Computed values

We ran r²SCAN on HfNbGe (#62) and found that its R(450 nm) is 47 %, its R(550 nm) is 51 %, its R(633 nm) is 52 % and its R(650 nm) is 53 %.
We ran r²SCAN on La$_{3}$RhIrPtSn$_{3}$ (#174) and found that its partial DOS of Sn 5p states at E$_{F}$ per eV and Sn atom is 0.44.
We ran r²SCAN on Ga$_{3}$Bi (#99) and found that its width of the hyperbolic frequency range is 0.00 eV and its average imaginary part of the interband relative permittivity (800–2500 nm) is 57.
When BaMn(CO$_{3}$)F$_{2}$ (#176) is calculated with r2SCAN+U, the Mn quadrupolar coupling magnitude is 34.9 MHz, the max. NQR freq. (Mn) is 10.5 MHz, the electric field gradient V$_{zz}$ at C is 3.17 ×10²¹ V/m², the asymmetry parameter of the electric field gradient at C is 0.00, the electric field gradient V$_{zz}$ at O is 11.2 ×10²¹ V/m² and the asymmetry parameter of the electric field gradient at O is 0.73.